r²SCAN gives Mg2Ag (Fd-3m) a C11 of 108 GPa, a C12 of 33.7 GPa and a C44 of 28.6 GPa.

r²SCAN gives CsK2PdF5 (P4/mbm) a C11 of 47.5 GPa, a C12 of 20.6 GPa, a C13 of 22.8 GPa, a C33 of 59.3 GPa, a C44 of 18.9 GPa and a C66 of 14.9 GPa.

r²SCAN predicts that Li4PtGaO6 (C2) has a C11 of 246 GPa, a C12 of 84.6 GPa, a C13 of 47.5 GPa, a C22 of 250 GPa, a C23 of 49.1 GPa and a C33 of 189 GPa.

r²SCAN+rVV10 gives ordered VTe1.5Se0.5 (Pm) a C44 of 17.2 GPa, a C55 of 12.9 GPa, a C66 of 40.9 GPa, a C15 of 4.0 GPa, a C25 of -6.8 GPa and a C35 of -0.8 GPa.

r²SCAN+rVV10 predicts that C6H10N4O4 (P-1) has a C24 of -8.2 GPa, a C25 of -1.7 GPa, a C26 of 15.3 GPa, a C34 of -5.8 GPa, a C35 of 12.0 GPa and a C36 of -0.1 GPa.

r²SCAN predicts that V2O2(CN2) (P-3m1) has a C11 of 256 GPa, a C12 of 121 GPa, a C13 of 127 GPa, a C33 of 396 GPa, a C44 of 18.0 GPa and a C14 of -5.5 GPa.

r²SCAN gives Ag4Zn5Ga2 (P2/m) a C44 of 17.5 GPa, a C55 of 34.6 GPa, a C66 of 22.6 GPa, a C15 of 0.8 GPa, a C25 of 0.5 GPa and a C35 of 1.4 GPa.

r²SCAN predicts that orthorhombic LaYO3 (Pnma) has a C11 of 258 GPa, a C12 of 101 GPa, a C13 of 108 GPa, a C22 of 188 GPa, a C23 of 103 GPa and a C33 of 242 GPa.

r²SCAN predicts that Mn3PdS6 (R-3) has a C11 of 111 GPa, a C12 of 31.5 GPa, a C13 of 36.7 GPa, a C33 of 89.8 GPa, a C44 of 16.4 GPa and a C14 of -1.8 GPa.

r²SCAN+rVV10 gives C2H9N4O5P (P-1) a C11 of 49.2 GPa, a C12 of 28.3 GPa, a C13 of 10.1 GPa, a C22 of 43.3 GPa, a C23 of 13.4 GPa and a C33 of 28.9 GPa.

r²SCAN predicts that La4Ti3O12 (P-1) has a C44 of 80.9 GPa, a C55 of 75.6 GPa, a C66 of 75.5 GPa, a C14 of 5.2 GPa, a C15 of 1.0 GPa and a C16 of 4.3 GPa.

r²SCAN gives LaPd2F11 (I4/mcm) a C11 of 115 GPa, a C12 of 74.6 GPa, a C13 of 55.9 GPa, a C33 of 99.0 GPa, a C44 of 41.1 GPa and a C66 of 47.4 GPa.

r²SCAN gives wurtzite-derived Mg2SbN3 (Cmc21) a C11 of 220 GPa, a C12 of 90.6 GPa, a C13 of 82.1 GPa, a C22 of 212 GPa, a C23 of 76.8 GPa and a C33 of 196 GPa.

r²SCAN gives Ti4V (P-1) a C24 of 7.4 GPa, a C25 of -15.9 GPa, a C26 of -4.0 GPa, a C34 of -7.4 GPa, a C35 of 1.9 GPa and a C36 of 15.0 GPa.

r²SCAN gives Sc3Ag2Sn (Cmmm) a C11 of 132 GPa, a C12 of 42.8 GPa, a C13 of 83.9 GPa, a C22 of 120 GPa, a C23 of 74.6 GPa and a C33 of 91.0 GPa.

r²SCAN+U predicts that BiNi2InO6 (R3) has a C11 of 283 GPa, a C12 of 136 GPa, a C13 of 112 GPa, a C33 of 219 GPa, a C44 of 79.4 GPa and a C14 of -0.9 GPa.

r²SCAN predicts that Ti2AuAl (P4/mmm) has a C11 of 171 GPa, a C12 of 121 GPa, a C13 of 113 GPa, a C33 of 206 GPa, a C44 of 99.8 GPa and a C66 of 92.2 GPa.

r²SCAN predicts that DyCo3B2 (P6/mmm) has a C11 of 407 GPa, a C12 of 100 GPa, a C13 of 134 GPa, a C33 of 343 GPa and a C44 of 145 GPa.

r²SCAN+U predicts that CrTi3Sb2(PO4)6 (P1) has a C45 of -4.1 GPa, a C46 of -2.3 GPa and a C56 of -7.3 GPa.

r²SCAN gives YHfZn17 (R3m) a C11 of 191 GPa, a C12 of 65.0 GPa, a C13 of 55.2 GPa, a C33 of 198 GPa, a C44 of 65.5 GPa and a C14 of -1.3 GPa.

r²SCAN+rVV10 gives BiAsN (C2/m) (remark: elastically unstable) a C46 of -0.1 GPa.

r²SCAN gives Pb2B2S5 (P41212) a C11 of 76.4 GPa, a C12 of 32.3 GPa, a C13 of 24.1 GPa, a C33 of 64.1 GPa, a C44 of 15.0 GPa and a C66 of 22.5 GPa.

r²SCAN+U gives NiFeO(PO4) (Pnma) a C11 of 219 GPa, a C12 of 92.2 GPa, a C13 of 127 GPa, a C22 of 320 GPa, a C23 of 118 GPa and a C33 of 182 GPa.

r²SCAN gives E-phase TiNiSi a C44 of 126 GPa, a C55 of 121 GPa and a C66 of 142 GPa.

r²SCAN predicts that Y2MgF8 (C2/m) has a C46 of 16.9 GPa.

r²SCAN+rVV10 gives C3H10N9NaO5 (Pc) a C44 of 7.1 GPa, a C55 of 18.4 GPa, a C66 of 4.9 GPa, a C15 of -1.7 GPa, a C25 of -0.8 GPa and a C35 of -3.0 GPa.

r²SCAN gives Sc3Ni2RuGa3 (P-62m) a C11 of 210 GPa, a C12 of 104 GPa, a C13 of 94.6 GPa, a C33 of 151 GPa and a C44 of 49.7 GPa.

r²SCAN predicts that Ir3AuZn4 (I4/mmm) has a C11 of 335 GPa, a C12 of 109 GPa, a C13 of 177 GPa, a C33 of 259 GPa, a C44 of 108 GPa and a C66 of 33.2 GPa.

r²SCAN gives Ag3CuRh2O6 (C2/m) a C44 of 14.0 GPa, a C55 of 14.1 GPa, a C66 of 62.2 GPa, a C15 of 2.0 GPa, a C25 of -2.1 GPa and a C35 of -0.5 GPa.

r²SCAN+rVV10 predicts that Si2As2O7 (P-1) has a C24 of -1.6 GPa, a C25 of 4.4 GPa, a C26 of -16.7 GPa, a C34 of -8.3 GPa, a C35 of -3.5 GPa and a C36 of -1.1 GPa.

r²SCAN gives Ba2Pt3AgSi4 (P-4m2) a C11 of 168 GPa, a C12 of 65.7 GPa, a C13 of 79.5 GPa, a C33 of 123 GPa, a C44 of 59.9 GPa and a C66 of 29.3 GPa.

r²SCAN predicts that Mg4IrAg (C2/m) has a C44 of 62.3 GPa, a C55 of 43.8 GPa, a C66 of 65.9 GPa, a C15 of -28.4 GPa, a C25 of -6.2 GPa and a C35 of 24.9 GPa.